Computed values

compound	space group	system	functional	remark	result
theta-alumina	-	-	G0W0 from r2SCAN	-	calculated lowest direct G₀W₀ quasiparticle gap including SOC 8.44 eV; lowest direct bandgap relative to the fundamental bandgap (one-shot GW with spin-orbit interaction) 0.37 eV
LaGeAsO₆(101̄1)	P312	-	r2SCAN	-	E_surf 1.00 J/m²
lead dioxide	P1̄	-	PBEsol	-	magnetic moment per atom 0.00 μB per atom
IrCeCaSrO₆	P2₁	-	r2SCAN+U	-	cell volume per atom 13.6 Å3/atom
Li4Sr4Ga3AlN8	P1	-	r2SCAN	-	crystal density 4.64 g cm⁻³; formation energy with respect to competing phases 22 meV/atom; E_coh 4.02 eV atom⁻¹
Hf₃ScC₄	P2₁/m	-	r2SCAN	-	magnetic moment per atom 0.00 μB per atom
Pd₅YK₂As₂	I4/mmm	-	r2SCAN	-	bulk modulus 26 GPa
Zr₁₉N₂₀	P2₁/m	-	r2SCAN	-	crystal density 6.95 g cm⁻³; formation energy with respect to competing phases 23 meV/atom; E_coh 7.12 eV atom⁻¹; N(E_F) 0.22 per eV per atom
GaInTe₂(0001)	P3̄m1	-	r2SCAN+rVV10	-	ionisation energy 5.20 eV
NaYAg2	P4/nmm	-	r2SCAN+rVV10	-	formation enthalpy -0.15 eV atom⁻¹
Hf7Rh2B11	Cmcm	-	r2SCAN	-	crystal density 11.79 g cm⁻³; formation energy with respect to competing phases 24 meV/atom; E_coh 7.20 eV atom⁻¹; N(E_F) 0.21 per eV per atom
Ta₅C₃N(401̄)	Cm	-	r2SCAN	-	E_surf 2.00 J/m²
Fe₄Th₃CeSi₄	P4mm	-	r2SCAN	-	bulk modulus 71 GPa
Ni₄SmSi	Cmmm	-	r2SCAN	-	crystal density 8.43 g cm⁻³; formation energy with respect to competing phases -53 meV/atom; N(E_F) 0.62 per eV per atom
Ti₂GeO₆	Pbcn	-	HSE06	-	calculated direct band gap 4.21 eV; bandgap calculated with spin–orbit coupling (SOC) 4.03 eV
Hf2Bi	P63/mmc	(10-12) surface	PBEsol	-	E_surf 1.22 J/m²
Ta₂NaN₃	R3m	-	r2SCAN	-	magnetic moment per atom 0.00 μB per atom
Bi₄Rh₃Ni₃Y₆Sb₂	Pmm2	-	r2SCAN	-	cell volume per atom 23.0 Å3/atom
CuScSb	P3m1	-	r2SCAN	-	shear modulus of elasticity 48 GPa; Young's modulus E 122 GPa
NbGaPb₂O₆	R3	-	r2SCAN	-	cell volume per atom 12.7 Å3/atom
La3IrSb5	P63/mcm	-	r2SCAN+rVV10	the magnetic order is undecided	largest atomic magnetic moment 0.29 Bohr magnetons; spontaneous magnetization 0.02 T; absolute DOS spin polarization at E_F 4 %; energy advantage of parallel spin alignment over the best alternative arrangement 1 meV per magnetic atom
Ca2MgTeO6	P21/c	(10-2) surface	r2SCAN	-	E_surf 1.51 J/m²
Fe₅GeSi₂(110)	Cmcm	-	r2SCAN	-	E_surf 1.84 J/m²
BeCu₂SiTeS₃	Pc	-	HSE06	-	calculated direct band gap 3.01 eV; crystal density 4.28 g cm⁻³